compound, functional, remark, result
homogeneous gas-phase protolytic reaction between MoO2I2 and CH3OH producing MoO2(CH3O)I and HI, ωB97M-V//ωB97X-D3(BJ), this method missed its lab check on transition metals' reaction enthalpies, reaction enthalpy at 298 K 0.5 kJ/mol; Gibbs energy of reaction at 100 °C and 1 bar 1.7 kJ/mol; Gibbs energy of reaction at 200 °C and 1 bar 2.2 kJ/mol; Gibbs energy of reaction at 300 °C and 1 bar 2.7 kJ/mol; Gibbs energy of reaction at 400 °C and 1 bar 3.2 kJ/mol
gas-phase reaction Zr(MeCp)2Me(OMe) + HF → Zr(MeCp)2MeF + MeOH, PBE0-D3(BJ), not checked against measurements, reaction enthalpy at 298 K -47.6 kJ/mol; reaction entropy at 298 K and 1 bar 26 J/(mol K)